Calculated properties

GeSb2Se4 (space group R3m) by optB88-vdW → mh* (harmonic average over directions) 0.218 m₀
Sn4Se7S (space group P1) by DFT-LDA → mh* (harmonic average over directions) 0.304 m₀, mixing energy relative to SnS₂ and SnSe₂ in the I-42d structure 1.551 meV atom⁻¹
monoclinic In₃GaAlP₂As₃ (space group No. 8) by r²SCAN → mh* (harmonic average over directions) 0.365 m₀, mixing energy relative to In₄AlP₂As₃ and Ga₄AlP₂As₃ in the Cm structure 8.765 meV atom⁻¹
rhombohedral InSbSeTe₂ (space group No. 160), freestanding sheet, 3 monolayers by PBE+D3(BJ) (remark: doubtful: the gap is so narrow that the bands may be inverted) → mh* (harmonic average over directions) 0.735 m₀
ScCdInO4 (space group R3m) by GGA-PBEsol → mh* (harmonic average over directions) 1.974 m₀
HfPbGeSiO8 (space group P-1) by GGA-PBE → mh* (harmonic average over directions) 1.824 m₀, highest Gamma-point phonon wavenumber of the calculated cell 779.9 cm-1, mixing energy relative to Hf₂GeSiO₈ and Pb₂GeSiO₈ in the C2/m structure 6.274 meV atom⁻¹
orthorhombic Ag₅PS₄ (space group No. 36) by r²SCAN (remark: doubtful) → mh* (harmonic average over directions) 0.822 m₀
triclinic Zn₃CdSe₄O₁₂ (space group No. 2) by DFT-LDA → mh* (harmonic average over directions) 1.978 m₀, mixing energy relative to CdSeO₃ and ZnSeO₃ in the Pnma structure 7.407 meV atom⁻¹
K2La2ZrSn3O12 (space group I4mm) by r2SCAN+D3(BJ)-ATM (remark: doubtful) → mh* (harmonic average over directions) 1.904 m₀
Al2GaPAs2 (space group P1) by GGA-PBEsol → mh* (harmonic average over directions) 0.221 m₀, mixing energy relative to Ga₃PAs₂ and Al₃PAs₂ in the P3m1 structure 3.388 meV atom⁻¹
trigonal Sc₂InGaO₆ (space group No. 164) by GGA-PBEsol → mh* (harmonic average over directions) 0.679 m₀, shear modulus (VRH average) 44.17 GPa, Hill-averaged Young's modulus 121.8 GPa, second-order elastic constant C11 250.6 GPa, second-order elastic constant C12 210.1 GPa
2H-WSSe by GGA-PBE → mh* (harmonic average over directions) 0.685 m₀
triclinic RbKH₂In₂B₂P₄O₁₈ (space group No. 1) by LAK (remark: doubtful) → mh* (harmonic average over directions) 4.956 m₀
orthorhombic BiSbS₂I₂ (space group No. 31), freestanding sheet, 2 monolayers by r2SCAN+D3(BJ) (remark: doubtful) → mh* (harmonic average over directions) 0.782 m₀
SnPtSeS₃, freestanding sheet by DFT-LDA → mh* (harmonic average over directions) 0.429 m₀, mixing enthalpy ΔH_mix with respect to SnPtS₄ and SnPtSe₄ in the same 2D structure 9.630 meV atom⁻¹
monoclinic Sc₃InGa₂N₆ (space group No. 10) by GGA-PBE → mh* (harmonic average over directions) 0.598 m₀